DFT results

According to HSE06, LiNaAl2Se4 (I-42m) (on the lattice of LiAgAl2Se4) has a calculated band gap of 3.04 eV.
At the RPA@PBEsol level, GeNi3 (Fm-3m) (remark: doubtful: it includes the strain energy of another functional's geometry) shows a formation energy of -0.20 eV per atom. In experiments on GeNi3 (Pm-3m), the formation enthalpy is -117 kJ/mol, or -0.303 eV/atom.
At the r2SCAN level, Hf4FeCuP2 (Pm) (+2% uniaxial strain along [001]) shows a density of states within about 0.2 eV of the Fermi level of 0.560 states/eV per atom, an energy relative to the unstrained cell of 3.665 meV/atom and a uniaxial stress, positive in tension of 3.704 GPa.
At the optB88-vdW level, AgIn5La (P4/mmm) shows a density of states within about 0.2 eV of the Fermi level of 0.454 states/eV per atom.
At the PET-OMat-S (machine-learned potential) level, Ca2HgPt2 (Immm) shows a volume of 22.9 Å³ per atom.
At the r2SCAN level, PdSiW (Pnma) (lattice fixed to that of TiPdSi) shows a calculated band gap of 0.00 eV.
At the WC level, Ti5Cr (Cmmm) (remark: doubtful: it includes the strain energy of another functional's geometry) shows a formation energy of 0.03 eV per atom.
According to mBEEF, Ca2LiGa3Al4 (P-4m2) has a formation energy of -0.35 eV per atom.